At the LDA level, AsGa$_{4}$PSb$_{2}$ in Amm2 (remark: doubtful: the gap is so narrow that the bands may be crossed or inverted) shows a calculated E$_{g}$^dir of 0.044 eV.
According to r2SCAN, Zr9Pd11 in I4/m (at 16 GPa) has an average volume per atom of 16.8 Å³ per atom.
At the PBEsol level, B$_{4}$NbTa$_{2}$ in Immm shows a D$_{calc}$ of 11.56 g cm⁻³, an average nearest-neighbour interatomic distance of 2.060 Å, a cell parameter a of 3.125 Å, a lattice parameter b of 3.276 Å, a c lattice constant of 13.98 Å and an average distance from the Ta site to its 6 nearest neighbors of 2.368 Å.
At the PBEsol level, ordered Mg$_{0.5}$Zn$_{0.5}$Pt$_{3}$ in Fm$\bar{3}$m ((111) biaxial strain, ε = -2.4%) shows a density of states within about 0.2 eV of the Fermi energy of 0.831 states/eV per atom, an E$_{strain}$ of 25.32 meV per atom and a half-trace of the in-plane stress tensor (compression negative) of -12.21 GPa.
According to MS-PBEl, Au$_{9}$InSn$_{2}$ in P4/mmm has an average volume per atom of 18.3 Å³ per atom.
At the B3PW91 level, Ag2SnSSe2 in Cmc21 (+1.12% shear strain between [010] and [100]) shows a calculated E$_{g}$^dir of 1.288 eV.
At the SevenNet-l3i5 (machine-learned potential) level, B$_{3}$N$_{6}$NaPb$_{2}$Sr$_{2}$ in Fmmm shows an average volume per atom of 15.6 Å³ per atom.
At the r2SCAN level, Ag$_{2}$Al$_{2}$STe$_{3}$ in P1 (ordering with P1 symmetry, 50% of pairs unlike) shows an average volume per atom of 28.0 Å³ per atom.